Computed values

With r²SCAN+rVV10, we obtain for Fm3̄m PbSe(110) covered by R3̄m RbErS₂(101̄4) a work of separation of 0.46 J/m², a shortest distance across of 2.95 Å and an interface dipole of -0.82 eV.
Calculations on C2/m MgMoO₄(110) covered by Pnma Co₂Si(101) with r²SCAN+rVV10 (remark: this method failed a lab check: work of separation) yield a work of separation of 1.16 J/m².
Calculations on P6₄22 TaSi₂(101̄1) covered by Cmcm TiSi₂(010) with r²SCAN+rVV10 yield a work of separation of 3.33 J/m², a shortest distance across of 2.36 Å and a contact potential of -0.38 eV.
With r²SCAN+rVV10, we obtain for Ag(111) deposited on Bi₂O₃(1̄01) (remark: this method failed a lab check: a work of adhesion's change between two substrates) a work of separation of 0.64 J/m², a work of adhesion (at most twice the metal's surface energy) of 0.64 J/m² and a contact angle of 119 degrees.